Calculated properties

At the RPBE level, a Si dangling bond backed by two C and one N near the nitrided SiO2/4H-SiC(11-20) interface (0.6 Å into the 4H-SiC from interface 2, total charge 0, reaction: Si-H + HF → Si-F + H2) (remark: one path at one site in one model; not checked against measurements) shows an IS energy vs. isolated neutral passivated site + HF(g) of 1.31 eV, a saddle-point energy measured from the neutral passivated site and a gas-phase HF molecule at infinite separation of 2.43 eV, an E_final − [E(isolated neutral passivated site) + E(HF, gas)] of 0.55 eV and a reaction energy at infinite separation of reactants and products of -1.04 eV.